DFT results

1. ordered SrTa0.5Nb0.5O3 (space group P4/mmm), neutral Nb antisite on the Sr site, 40-atom cell: r²SCAN mean radial displacement of the defect's first coordination shell (positive outward) 0.063 Å, max. displacement of host atoms 0.535 Å
2. Zn5CdSSe5 (space group P3m1), substitutional In impurity at the Zn site (site 1 of 5), 1 in 15: DFT-LDA (remark: doubtful: the moment doesn't fit the electron count, so bands are partly filled on this k-mesh) total spin moment per cell 0.875 μB, largest local spin magnetic moment μ_spin 0.292 μB
3. Al16Ir7Ti6 (space group Fm-3m): r²SCAN density of states N(E) averaged over approximately EF ± 0.4 eV 0.529 states/eV per atom
4. Ga3N2P (space group R3): evGW0@PBEsol calculated width of the largest electronic gap close to EF 1.040 eV, calculated energy gap between occupied and unoccupied states 1.040 eV